Computed values

ζ′-Au5Sn was studied in GGA-PBEsol, where its ratio of the largest to the smallest principal resistivity equals 1.23, its phonon-limited electrical resistivity at 300 K in the lowest-resistivity direction equals 12.18 μΩ·cm, its square-wire resistivity ρ (w = 8 nm, T = 300 K) equals 23.7 μΩ·cm, its Drude transport lifetime τ_tr at T = 300 K equals 9.2 fs, its Drude plasma frequency ω_p from PBEsol equals 6.39 eV and its resistivity due to phonon scattering at 77 K, calculated with Ziman's formula equals 2.98 μΩ·cm.
tetragonal YCo2B2 (I4/mmm, No. 139) was studied in GGA-PBEsol, where its ratio of the largest to the smallest principal resistivity equals 1.76, its phonon-limited electrical resistivity at 300 K in the lowest-resistivity direction equals 8.10 μΩ·cm and its square-wire resistivity ρ (w = 8 nm, T = 300 K) equals 18.3 μΩ·cm.
Within GGA-PBEsol, orthorhombic ScAlGe (Cmcm, No. 63) is found to have a ratio of the largest to the smallest principal resistivity of 1.75, a phonon-limited electrical resistivity at 300 K in the lowest-resistivity direction of 16.81 μΩ·cm, a square-wire resistivity ρ (w = 8 nm, T = 300 K) of 32.5 μΩ·cm, a Drude transport lifetime τ_tr at T = 300 K of 15.0 fs, a Drude plasma frequency ω_p from PBEsol of 3.92 eV and a resistivity due to phonon scattering at 77 K, calculated with Ziman's formula of 2.55 μΩ·cm.
Within GGA-PBEsol, full-Heusler LiIrGa2 is found to have a ratio of the largest to the smallest principal resistivity of 1.00, a phonon-limited electrical resistivity at 300 K in the lowest-resistivity direction of 16.85 μΩ·cm and a square-wire resistivity ρ (w = 8 nm, T = 300 K) of 27.7 μΩ·cm.
hexagonal LaPtP (P6_3/mmc, No. 194) was studied in GGA-PBEsol, where its ratio of the largest to the smallest principal resistivity equals 2.94, its phonon-limited electrical resistivity at 300 K in the lowest-resistivity direction equals 38.32 μΩ·cm and its square-wire resistivity ρ (w = 8 nm, T = 300 K) equals 61.2 μΩ·cm.
cubic YRh3C (Pm-3m, No. 221) was studied in GGA-PBEsol, where its ratio of the largest to the smallest principal resistivity equals 1.00, its phonon-limited electrical resistivity at 300 K in the lowest-resistivity direction equals 23.62 μΩ·cm and its square-wire resistivity ρ (w = 8 nm, T = 300 K) equals 174.3 μΩ·cm.
Within GGA-PBEsol, hexagonal BaZnSi (P6_3/mmc, No. 194) is found to have a ratio of the largest to the smallest principal resistivity of 2.78, a phonon-limited electrical resistivity at 300 K in the lowest-resistivity direction of 53.31 μΩ·cm, a square-wire resistivity ρ (w = 8 nm, T = 300 K) of 84.1 μΩ·cm, a Drude transport lifetime τ_tr at T = 300 K of 13.2 fs, a Drude plasma frequency ω_p from PBEsol of 2.34 eV and a resistivity due to phonon scattering at 77 K, calculated with Ziman's formula of 11.49 μΩ·cm.
cubic Sc3MgO (Pm-3m, No. 221) was studied in GGA-PBEsol, where its ratio of the largest to the smallest principal resistivity equals 1.00, its phonon-limited electrical resistivity at 300 K in the lowest-resistivity direction equals 24.36 μΩ·cm and its square-wire resistivity ρ (w = 8 nm, T = 300 K) equals 49.7 μΩ·cm.
Within GGA-PBEsol, tetragonal NaPdH (P4/mmm, No. 123) is found to have a ratio of the largest to the smallest principal resistivity of 1.26, a phonon-limited electrical resistivity at 300 K in the lowest-resistivity direction of 5.49 μΩ·cm and a square-wire resistivity ρ (w = 8 nm, T = 300 K) of 32.4 μΩ·cm.
Within GGA-PBEsol, tetragonal SrRhAl4Si2 (P4/mmm, No. 123) is found to have a ratio of the largest to the smallest principal resistivity of 1.74, a phonon-limited electrical resistivity at 300 K in the lowest-resistivity direction of 20.81 μΩ·cm and a square-wire resistivity ρ (w = 8 nm, T = 300 K) of 41.8 μΩ·cm.
orthorhombic tantalum monohydride (TaH) (Cccm, No. 66) was studied in GGA-PBEsol, where its ratio of the largest to the smallest principal resistivity equals 1.31, its phonon-limited electrical resistivity at 300 K in the lowest-resistivity direction equals 8.18 μΩ·cm and its square-wire resistivity ρ (w = 8 nm, T = 300 K) equals 20.8 μΩ·cm.
Within GGA-PBEsol, Ag6CdSb (Pmm2) is found to have a ratio of the largest to the smallest principal resistivity of 1.73, a phonon-limited electrical resistivity at 300 K in the lowest-resistivity direction of 7.49 μΩ·cm, a square-wire resistivity ρ (w = 8 nm, T = 300 K) of 17.2 μΩ·cm, a Drude transport lifetime τ_tr at T = 300 K of 13.2 fs, a Drude plasma frequency ω_p from PBEsol of 6.12 eV and a resistivity due to phonon scattering at 77 K, calculated with Ziman's formula of 2.07 μΩ·cm.
orthorhombic HfZrZnN (Cmcm, No. 63) was studied in GGA-PBEsol, where its ratio of the largest to the smallest principal resistivity equals 3.24, its phonon-limited electrical resistivity at 300 K in the lowest-resistivity direction equals 39.04 μΩ·cm, its square-wire resistivity ρ (w = 8 nm, T = 300 K) equals 47.3 μΩ·cm, its Drude transport lifetime τ_tr at T = 300 K equals 7.9 fs, its Drude plasma frequency ω_p from PBEsol equals 3.29 eV and its resistivity due to phonon scattering at 77 K, calculated with Ziman's formula equals 9.41 μΩ·cm.
orthorhombic LuPdGa2 (Cmcm, No. 63) was studied in GGA-PBEsol, where its ratio of the largest to the smallest principal resistivity equals 1.15, its phonon-limited electrical resistivity at 300 K in the lowest-resistivity direction equals 19.38 μΩ·cm, its square-wire resistivity ρ (w = 8 nm, T = 300 K) equals 34.3 μΩ·cm, its Drude transport lifetime τ_tr at T = 300 K equals 11.2 fs, its Drude plasma frequency ω_p from PBEsol equals 4.55 eV and its resistivity due to phonon scattering at 77 K, calculated with Ziman's formula equals 3.97 μΩ·cm.
Within GGA-PBEsol, Heusler Cu2TiAl is found to have a ratio of the largest to the smallest principal resistivity of 1.00, a phonon-limited electrical resistivity at 300 K in the lowest-resistivity direction of 16.47 μΩ·cm, a square-wire resistivity ρ (w = 8 nm, T = 300 K) of 26.1 μΩ·cm, a Drude transport lifetime τ_tr at T = 300 K of 13.3 fs, a Drude plasma frequency ω_p from PBEsol of 4.73 eV and a resistivity due to phonon scattering at 77 K, calculated with Ziman's formula of 2.64 μΩ·cm.
Within GGA-PBEsol, hexagonal scandium monotelluride (ScTe) (P6_3/mmc, No. 194) is found to have a ratio of the largest to the smallest principal resistivity of 2.01, a phonon-limited electrical resistivity at 300 K in the lowest-resistivity direction of 54.16 μΩ·cm, a square-wire resistivity ρ (w = 8 nm, T = 300 K) of 80.2 μΩ·cm, a Drude transport lifetime τ_tr at T = 300 K of 14.2 fs, a Drude plasma frequency ω_p from PBEsol of 2.30 eV and a resistivity due to phonon scattering at 77 K, calculated with Ziman's formula of 10.94 μΩ·cm.
Within GGA-PBEsol, hexagonal AuZn5 (P-62m, No. 189) is found to have a ratio of the largest to the smallest principal resistivity of 1.86, a phonon-limited electrical resistivity at 300 K in the lowest-resistivity direction of 4.43 μΩ·cm, a square-wire resistivity ρ (w = 8 nm, T = 300 K) of 16.2 μΩ·cm, a Drude transport lifetime τ_tr at T = 300 K of 16.6 fs, a Drude plasma frequency ω_p from PBEsol of 6.78 eV and a resistivity due to phonon scattering at 77 K, calculated with Ziman's formula of 1.21 μΩ·cm.
rhombohedral Ni3CdInS2 (R-3m, No. 166) was studied in GGA-PBEsol, where its ratio of the largest to the smallest principal resistivity equals 1.57, its phonon-limited electrical resistivity at 300 K in the lowest-resistivity direction equals 19.24 μΩ·cm and its square-wire resistivity ρ (w = 8 nm, T = 300 K) equals 39.4 μΩ·cm.
tetragonal Th2Zn (I4/mcm, No. 140) was studied in GGA-PBEsol, where its ratio of the largest to the smallest principal resistivity equals 1.84, its phonon-limited electrical resistivity at 300 K in the lowest-resistivity direction equals 22.77 μΩ·cm, its square-wire resistivity ρ (w = 8 nm, T = 300 K) equals 31.2 μΩ·cm, its Drude transport lifetime τ_tr at T = 300 K equals 7.6 fs, its Drude plasma frequency ω_p from PBEsol equals 4.44 eV and its resistivity due to phonon scattering at 77 K, calculated with Ziman's formula equals 7.11 μΩ·cm.
Within GGA-PBEsol, Ac2Ni2I (P-6m2) is found to have a ratio of the largest to the smallest principal resistivity of 4.55, a phonon-limited electrical resistivity at 300 K in the lowest-resistivity direction of 45.68 μΩ·cm and a square-wire resistivity ρ (w = 8 nm, T = 300 K) of 61.5 μΩ·cm.
ScCuSn (P63mc) was studied in GGA-PBEsol, where its ratio of the largest to the smallest principal resistivity equals 2.77, its phonon-limited electrical resistivity at 300 K in the lowest-resistivity direction equals 14.97 μΩ·cm and its square-wire resistivity ρ (w = 8 nm, T = 300 K) equals 50.5 μΩ·cm.
C15 LuRh2 was studied in GGA-PBEsol, where its ratio of the largest to the smallest principal resistivity equals 1.00, its phonon-limited electrical resistivity at 300 K in the lowest-resistivity direction equals 26.99 μΩ·cm, its square-wire resistivity ρ (w = 8 nm, T = 300 K) equals 45.7 μΩ·cm, its Drude transport lifetime τ_tr at T = 300 K equals 13.0 fs, its Drude plasma frequency ω_p from PBEsol equals 3.73 eV and its resistivity due to phonon scattering at 77 K, calculated with Ziman's formula equals 4.72 μΩ·cm.
Within GGA-PBEsol, LuTc4P2 (Cmmm) is found to have a ratio of the largest to the smallest principal resistivity of 4.88, a phonon-limited electrical resistivity at 300 K in the lowest-resistivity direction of 15.45 μΩ·cm, a square-wire resistivity ρ (w = 8 nm, T = 300 K) of 26.8 μΩ·cm, a Drude transport lifetime τ_tr at T = 300 K of 16.8 fs, a Drude plasma frequency ω_p from PBEsol of 3.45 eV and a resistivity due to phonon scattering at 77 K, calculated with Ziman's formula of 2.80 μΩ·cm.
Within GGA-PBEsol, PdAg2S (Cmcm) is found to have a ratio of the largest to the smallest principal resistivity of 5.16, a phonon-limited electrical resistivity at 300 K in the lowest-resistivity direction of 21.35 μΩ·cm, a Drude transport lifetime τ_tr at T = 300 K of 17.9 fs, a Drude plasma frequency ω_p from PBEsol of 2.60 eV, a resistivity due to phonon scattering at 77 K, calculated with Ziman's formula of 8.35 μΩ·cm and a phonon-limited (1/ρ)(dρ/dT) at T = 300 K of 0.35 % per K.
rock-salt LaTe (Fm-3m) was studied in GGA-PBEsol, where its ratio of the largest to the smallest principal resistivity equals 1.00, its phonon-limited electrical resistivity at 300 K in the lowest-resistivity direction equals 23.48 μΩ·cm, its square-wire resistivity ρ (w = 8 nm, T = 300 K) equals 35.7 μΩ·cm, its Drude transport lifetime τ_tr at T = 300 K equals 8.5 fs, its Drude plasma frequency ω_p from PBEsol equals 4.96 eV and its resistivity due to phonon scattering at 77 K, calculated with Ziman's formula equals 5.02 μΩ·cm.
B20-type rhodium germanide was studied in GGA-PBEsol, where its ratio of the largest to the smallest principal resistivity equals 1.00, its phonon-limited electrical resistivity at 300 K in the lowest-resistivity direction equals 65.54 μΩ·cm, its square-wire resistivity ρ (w = 8 nm, T = 300 K) equals 154.3 μΩ·cm, its Drude transport lifetime τ_tr at T = 300 K equals 31.7 fs, its Drude plasma frequency ω_p from PBEsol equals 1.54 eV and its resistivity due to phonon scattering at 77 K, calculated with Ziman's formula equals 11.13 μΩ·cm.
orthorhombic YAlC (Cmcm, No. 63) was studied in GGA-PBEsol, where its ratio of the largest to the smallest principal resistivity equals 1.89, its phonon-limited electrical resistivity at 300 K in the lowest-resistivity direction equals 14.63 μΩ·cm, its square-wire resistivity ρ (w = 8 nm, T = 300 K) equals 39.7 μΩ·cm, its Drude transport lifetime τ_tr at T = 300 K equals 29.6 fs, its Drude plasma frequency ω_p from PBEsol equals 2.83 eV and its resistivity due to phonon scattering at 77 K, calculated with Ziman's formula equals 1.73 μΩ·cm.
Within GGA-PBEsol, tetragonal Hf4ZnP (I422, No. 97) is found to have a ratio of the largest to the smallest principal resistivity of 1.70, a phonon-limited electrical resistivity at 300 K in the lowest-resistivity direction of 38.40 μΩ·cm, a square-wire resistivity ρ (w = 8 nm, T = 300 K) of 47.6 μΩ·cm, a Drude transport lifetime τ_tr at T = 300 K of 8.4 fs, a Drude plasma frequency ω_p from PBEsol of 3.31 eV and a resistivity due to phonon scattering at 77 K, calculated with Ziman's formula of 9.37 μΩ·cm.
Within GGA-PBEsol, ThAlSi2 (P-3m1) is found to have a ratio of the largest to the smallest principal resistivity of 3.51, a phonon-limited electrical resistivity at 300 K in the lowest-resistivity direction of 17.60 μΩ·cm, a square-wire resistivity ρ (w = 8 nm, T = 300 K) of 30.3 μΩ·cm, a Drude transport lifetime τ_tr at T = 300 K of 13.5 fs, a Drude plasma frequency ω_p from PBEsol of 3.96 eV and a resistivity due to phonon scattering at 77 K, calculated with Ziman's formula of 3.11 μΩ·cm.
tetragonal Ce3BC3 (P4/mmm, No. 123) was studied in GGA-PBEsol, where its ratio of the largest to the smallest principal resistivity equals 7.11, its phonon-limited electrical resistivity at 300 K in the lowest-resistivity direction equals 15.74 μΩ·cm, its square-wire resistivity ρ (w = 8 nm, T = 300 K) equals 31.6 μΩ·cm, its Drude transport lifetime τ_tr at T = 300 K equals 27.8 fs, its Drude plasma frequency ω_p from PBEsol equals 2.82 eV and its resistivity due to phonon scattering at 77 K, calculated with Ziman's formula equals 2.02 μΩ·cm.
Within GGA-PBEsol, tetragonal RhHg2 (P4/mmm, No. 123) is found to have a ratio of the largest to the smallest principal resistivity of 1.72, a phonon-limited electrical resistivity at 300 K in the lowest-resistivity direction of 4.36 μΩ·cm, a square-wire resistivity ρ (w = 8 nm, T = 300 K) of 20.1 μΩ·cm, a Drude transport lifetime τ_tr at T = 300 K of 33.6 fs, a Drude plasma frequency ω_p from PBEsol of 5.36 eV and a resistivity due to phonon scattering at 77 K, calculated with Ziman's formula of 1.04 μΩ·cm.
Within GGA-PBEsol, tetragonal Pa2GaSb3 (P-4m2, No. 115) is found to have a ratio of the largest to the smallest principal resistivity of 1.20, a phonon-limited electrical resistivity at 300 K in the lowest-resistivity direction of 36.95 μΩ·cm, a square-wire resistivity ρ (w = 8 nm, T = 300 K) of 69.3 μΩ·cm, a Drude transport lifetime τ_tr at T = 300 K of 40.0 fs, a Drude plasma frequency ω_p from PBEsol of 1.77 eV and a resistivity due to phonon scattering at 77 K, calculated with Ziman's formula of 7.42 μΩ·cm.